First-principles data

Crystal & Method & Remark & log10 k at 100 °C (high-pressure limit, k in cm³ molecule⁻¹ s⁻¹) & log10 k at 200 °C (high-pressure limit, k in cm³ molecule⁻¹ s⁻¹) & log10 k at 300 °C (high-pressure limit, k in cm³ molecule⁻¹ s⁻¹) & log10 k at 400 °C (high-pressure limit, k in cm³ molecule⁻¹ s⁻¹) \\
\hline
the gas-phase ligand exchange Ni(CH3)Cl + Al(CH3)3 → Ni(CH3)2 + Al(CH3)2Cl & transition-state theory with Eckart tunneling on r²SCAN-D4//ωB97X-D3(BJ) & not checked against measurements; overstated, as the saddle lies below the reactants & -9.8 & -10.6 & -11.2 & -11.6 \\
gas-phase formation of Hf(OH)$_3$Cl and HCl from Hf(OH)$_2$Cl$_2$ and H$_2$O by protonolysis & transition-state theory with Eckart tunneling on ωB97M-V//ωB97X-D3(BJ) & this method missed its lab check on rates & -16.3 & -15.7 & -15.2 & -14.8 \\
gas-phase formation of HfBrCl$_3$ and HCl from HfCl$_4$ and HBr by protonolysis & transition-state theory with Eckart tunneling on r²SCAN-D4//ωB97X-D3(BJ) & the same calculation in ωB97M-V missed its lab check on rates & -14.5 & -14.1 & -13.8 & -13.6 \\
gas-phase abstraction Rh(C5H4Et)(CO)2 + OH -> Rh(cyclo[C(CHCH$_3$)CHCHCHCH])(CO)$_2$ + H$_2$O & transition-state theory with Eckart tunneling on r²SCAN-D4//ωB97X-D3(BJ) & not checked against measurements; overstated, as the saddle lies below the reactants & -9.3 & -9.2 & -9.2 & -9.3 \\